MgNi₂RhB (space group P4/mmm, no. 123) by r²SCAN -> density of electronic states at εF 0.071 per eV per atom
ScTiS (space group P4/nmm, no. 129) by r²SCAN -> density of electronic states at εF 0.22 per eV per atom
BaNi4Bi12 (space group Im-3) by r2SCAN+rVV10 -> density of electronic states at εF 0.62 per eV per atom
Mg4Rh5Ga (space group P4/mmm) by r²SCAN -> density of electronic states at εF 0.40 per eV per atom
TbTi₂Ga₄ (space group I4/mmm, no. 139) by r²SCAN -> density of electronic states at εF 0.51 per eV per atom
ordered Mg₂.₇₅Zn₂.₂₅Ag (space group Cmmm, no. 65) by r²SCAN -> density of electronic states at εF 0.28 per eV per atom
VAgAl (space group P4/nmm, no. 129) by r²SCAN -> density of electronic states at εF 0.41 per eV per atom
La₅Pt₂Au₂ (space group Cmce, no. 64) by r²SCAN -> density of electronic states at εF 0.95 per eV per atom